DFT results

transition-state theory on RPBE with r²SCAN+rVV10's prefactor gives a single Zn adatom on a 1-ML pseudomorphic Zn film on Cu(111) (remark: not checked against measurements; the added element's arrangement is assumed; only a scale, as the barrier is under 3 kT) a rate per path of hopping in the easiest direction (25 °C) of 1.1e+12 s⁻¹, a rate per path of hopping in the easiest direction (100 °C) of 1.1e+12 s⁻¹, a rate per path of hopping in the easiest direction (250 °C) of 1.1e+12 s⁻¹ and a rate per path of hopping in the easiest direction (400 °C) of 1.2e+12 s⁻¹.